Q: What does DFT-r2SCAN give for an O atom (bonded to 2 In and 2 Zn; 2.68 Å from the defect) at an O vacancy holding one H (charge -1; as H on metal; the missing O was bonded to 3 In and 1 Zn; nearest metals In at 2.1 Å, Zn at 2.3 Å, In at 2.4 Å, In at 2.4 Å and In at 3.1 Å) in amorphous In-Ga-Zn oxide (In:Ga:Zn = 1:3:6) (remark: such values missed their lab check; a learned potential made the glass; it may ionize in a larger cell; metals trap two of the electrons, and in HSE06 such forms are almost never as stable as charge +1)?
A: The quadrupole coupling C_Q of ¹⁷O is -1.93 MHz and the field-gradient asymmetry η is 0.86.